Simulation summary

Mg-doped 4H-SiC (P6₃mc, 3.0×10²¹ cm⁻³, 6.25% of Si sites substituted) (charge-neutral periodic doping, quasicubic site bonded to 4 carbon atoms, cell fixed to the undoped r2SCAN lattice, dopant site symmetry 3m, no spin-orbit interaction) was studied in DFT-r2SCAN (remark: not checked against measurements; another form is close in energy, and other methods may prefer it; the valence band edge is ill-defined), where its theoretical mean energy of the lowest minority-spin impurity band in the gap (above the valence band edge) equals 0.66 eV, its theoretical bottom of the lowest minority-spin impurity band in the gap (above the valence band edge) equals 0.28 eV, its theoretical top of the lowest minority-spin impurity band in the gap (above the valence band edge) equals 1.56 eV, its filling of the lowest minority-spin impurity band in the gap equals 1.0 %, its share on Mg of the lowest minority-spin impurity band in the gap equals 9 % and its share on Mg's neighbors of the lowest minority-spin impurity band in the gap equals 61 %.